At the DFT (r2SCAN) level, Ag2Sn2Bi (P4/mbm) shows an ε$_{1}$ at 633 nm of -28 and an imaginary permittivity ε″ at 633 nm of 25.
According to DFT (r2SCAN), Y$_{4}$NSe$_{2}$S (P2/m) has an ε$_{1}$ at 633 nm of -2.4 and an imaginary permittivity ε″ at 633 nm of 7.7.